Computed values

According to r2SCAN ΔSCF on r2SCAN+rVV10 geometries, a surface Rh atom (bonded to 9 Rh, and to Cl of the adsorbate; 0.1 Å above the adsorbate-free surface's top heavy atom; one of 6 alike) beside reacted Cl2 (split into 2 × Cl (on Rh)) on clean Rh(111) surface (surface coverage 1.01 nm⁻²) (remark: other products may be lower) has a Rh 3d5/2 binding energy (referenced to the Fermi level, calibrated to one measured line) of 306.87 eV, a Rh 3d5/2 CLS relative to the substrate component of -0.35 eV, an initial-state contribution to the substrate-referenced rhodium 3d5/2 binding-energy shift of -0.40 eV and a Rh 3d5/2 final-state shift vs. the substrate line of 0.05 eV.